DFT results

An O atom (bonded to 1 Ga and 2 Zn; 3.12 Å from the defect) at interstitial H (charge -1; as H on metal; nearest metals Ga at 1.8 Å, Zn at 1.8 Å, Zn at 2.0 Å, Ga at 2.7 Å and In at 3.5 Å) in a-InGaZnO4 (cooling rate 270 K/ps) was studied in HSE06 on r2SCAN geometries (remark: such values missed their lab check; a learned potential made the glass; usually not the lowest form at this charge), where its ¹⁷O quadrupolar coupling constant C_Q equals 5.58 MHz.
Within DFT (r2SCAN), H at an interstitial site complexed with a Hf-for-Al substitution in sapphire (Al2O3) (charge state -2, C1 symmetry) is found to have a H–Al bond length at the defect of 1.637 Å and a total spin magnetic moment of 0 μ_B.